DFT results

We ran r²SCAN + SOC on CaSnV2O8 [C2/m, no. 12] and found that its valence-band spin splitting Δv is 0.00 meV, its valence-band spin-splitting strength αv is 0.00 eV Å, its energy separation of the spin-split conduction bands is 0.00 meV and its conduction-band spin-splitting coefficient α is 0.00 eV Å.

When CaMgB14 [Imma, no. 74] is calculated with r²SCAN + SOC, the valence-band spin splitting Δv is 0.00 meV, the valence-band spin-splitting strength αv is 0.00 eV Å, the energy separation of the spin-split conduction bands is 0.00 meV and the conduction-band spin-splitting coefficient α is 0.00 eV Å.

We ran r²SCAN + SOC on Na2PbHgF8 [P2/m, no. 10] and found that its valence-band spin splitting Δv is 0.00 meV, its valence-band spin-splitting strength αv is 0.00 eV Å, its energy separation of the spin-split conduction bands is 0.00 meV and its conduction-band spin-splitting coefficient α is 0.00 eV Å.

We ran r²SCAN + SOC on Ir2Cd3H12 [P1, no. 1] and found that its valence-band spin splitting Δv is 35 meV, its valence-band spin-splitting strength αv is 0.30 eV Å, its energy separation of the spin-split conduction bands is 13 meV and its conduction-band spin-splitting coefficient α is 0.10 eV Å.

We ran r²SCAN + SOC on Ca2B5O9Cl·H2O [Cc, no. 9] and found that its valence-band spin splitting Δv is 0.00 meV and its energy separation of the spin-split conduction bands is 0.00 meV.

We ran r²SCAN + SOC on C22H24S2 [P-1, no. 2] and found that its valence-band spin splitting Δv is 0.00 meV, its valence-band spin-splitting strength αv is 0.00 eV Å, its energy separation of the spin-split conduction bands is 0.00 meV and its conduction-band spin-splitting coefficient α is 0.00 eV Å.

When BiSiTe3 [P-31m, no. 162] is calculated with r²SCAN + SOC, the valence-band spin splitting Δv is 0.00 meV, the valence-band spin-splitting strength αv is 0.00 eV Å, the energy separation of the spin-split conduction bands is 0.00 meV and the conduction-band spin-splitting coefficient α is 0.00 eV Å.

When FeAs4 [C2/m, no. 12] is calculated with r²SCAN + SOC, the valence-band spin splitting Δv is 0.00 meV, the valence-band spin-splitting strength αv is 0.00 eV Å, the energy separation of the spin-split conduction bands is 0.00 meV and the conduction-band spin-splitting coefficient α is 0.00 eV Å.

When YVCo2Sb2 [Pmn21, no. 31] is calculated with r²SCAN + SOC, the valence-band spin splitting Δv is 2 meV, the energy separation of the spin-split conduction bands is 9 meV and the conduction-band spin-splitting coefficient α is 0.15 eV Å.

We ran r²SCAN + SOC on LuBiO4 [C2/c] and found that its valence-band spin splitting Δv is 0.00 meV, its valence-band spin-splitting strength αv is 0.00 eV Å, its energy separation of the spin-split conduction bands is 0.00 meV and its conduction-band spin-splitting coefficient α is 0.00 eV Å.

We ran r²SCAN + SOC on C12H7Cl3 [Cc] and found that its valence-band spin splitting Δv is 0.00 meV and its energy separation of the spin-split conduction bands is 0.00 meV.

When Li2NbVOs2Ge2 [P-4m2, no. 115] is calculated with r²SCAN + SOC, the valence-band spin splitting Δv is 0.00 meV, the valence-band spin-splitting strength αv is 0.18 eV Å and the energy separation of the spin-split conduction bands is 0.00 meV.